Compound	Case	Theory	Remark	Singlet–triplet splitting ΔE$_{ST}$ (singlet minus triplet, no ZPE) [eV]
gaseous PdOF⁺	triplet, cation of: fluorooxopalladium	B2GP-PLYP-D3(BJ)//ωB97X-D3(BJ)	the singlet is spin-contaminated, so the true gap is probably about twice this	0.45